Simulation summary

We ran r²SCAN on Co3Be2P [P2_12_12_1, #19] and found that its maximum on-site magnetic moment is 1.07 Bohr magnetons, its magnetization is 0.44 T, its Fermi-level spin polarization magnitude is 41 % and its min(E_non-FM) − EFM is 18 meV per magnetic atom.